* chalcopyrite copper gallium ditelluride, (110) facet, slab thickness = 8.5 Å: PBEsol+D3(BJ) EA 3.87 eV
* Ga2Al3As5 [R3m], (11-20) surface, 6.1 Å film: PBE EA 4.88 eV
* Al3PAs2 [No. 156], (11-20) facet, slab thickness = 5.9 Å: HSE03 EA 5.03 eV
* CuTe2Cl, freestanding sheet: PBE+D3 EA 4.22 eV
* cubic K3Sb [Fm-3m], (110) surface, 5.9 Å film: PBE EA 2.03 eV; vs experiment: K3Sb (cubic, Fm-3m): electron affinity 0.9 eV (p-type)
* monoclinic copper germanium sulphide, (010) facet, slab thickness = 11.1 Å: LDA EA 4.83 eV
* CsRb4Ca2As3 [No. 139], (100) facet, slab thickness = 10.9 Å: r2SCAN EA 1.74 eV
* Sn2GeSeTe2 [No. 11], (010) facet, slab thickness = 8.7 Å: HSE06@PBE EA 3.85 eV
* Sc2AlN3 [No. 71], (001) facet, slab thickness = 9.2 Å: PBEsol EA 2.49 eV
* ZrMoTeO8 [No. 156], freestanding sheet, 2-layer-thick film: rev-vdW-DF2 (remark: doubtful) EA 6.06 eV
* CuPt-ordered In2PAs [No. 160], (11-20) facet, slab thickness = 4.2 Å: HSE06 EA 3.31 eV
* Zr2Pt2GeSi [No. 160], (11-20) facet, slab thickness = 8.7 Å: HSE06@PBE (remark: doubtful: the step to a band edge, which was taken from another method's bands, may not hold here) EA 3.71 eV
* InGaNAs [No. 156], (11-20) facet, slab thickness = 5.3 Å: PBE EA 4.51 eV
* Sb2SeTe2 [R3m], sheet, 1 layer: PBE+D3(BJ) (remark: doubtful) EA 4.56 eV
* PbSn3O8 [No. 65], (010) facet, slab thickness = 10.4 Å: PBE+D3(BJ) EA 6.96 eV
* indium(III) phosphide (InP), (110) facet, slab thickness = 8.4 Å: PBE EA 4.01 eV; vs experiment: electron affinity 4.38 eV (single crystal, (110) face, photoelectric threshold minus gap)
* AlB3N4, freestanding sheet: r²SCAN+D4 EA 1.18 eV
* LiCaP [No. 189], (10-10) facet, slab thickness = 12.0 Å: PBEsol EA 1.91 eV
* AlB3N3P [No. 8], (010) facet, slab thickness = 7.0 Å: PBE EA 4.14 eV
* cubic aluminium phosphide, (110) facet, slab thickness = 9.7 Å: r2SCAN EA 4.56 eV
* stannic oxide (SnO2) [No. 152], (0001) facet, slab thickness = 12.8 Å: PBEsol EA 5.99 eV; vs experiment: SnO2 (P42/mnm): electron affinity 4.45 eV
* InAlCTe [R3m], (11-20) surface, 3.9 Å film: PBE EA 3.64 eV
* Ga3Al3As3Bi2Sb [No. 8], (010) facet, slab thickness = 6.4 Å: LDA EA 4.76 eV
* aluminum trichloride (AlCl3) [No. 12], freestanding sheet, 1L: r²SCAN+rVV10 EA 2.02 eV
* lead(IV) fluoride (PbF4) [No. 139], freestanding sheet, 2-layer-thick film: LDA EA 8.39 eV
* Ga3Al2As5 [Imm2], (100) surface, 8.1 Å film: PBE0@PBE EA 3.45 eV
* α-SnO [P4/nmm], sheet, 2 layers: LDA EA 3.63 eV; vs experiment: SnO (P4/nmm): electron affinity 3.8 eV (printed film about 4 nm thick, UPS)
* Ga5As4Sb [Imm2], (100) surface, 6.1 Å film: PBE0@PBE EA 4.27 eV
* Na3LiS4 [No. 187], (11-20) facet, slab thickness = 8.6 Å: HSE06@PBE EA 2.42 eV
* theta-aluminium oxide, (110) facet, slab thickness = 8.6 Å: PBE EA 3.28 eV; vs experiment: Al2O3 (phase not stated): electron affinity 1.35 eV
* boron nitride (BN) [No. 42], freestanding sheet, 1L: revPBE EA 1.06 eV; vs experiment: BN (cubic, F-43m): electron affinity -0.3 eV
* Si4H, freestanding sheet: PBEsol EA 3.83 eV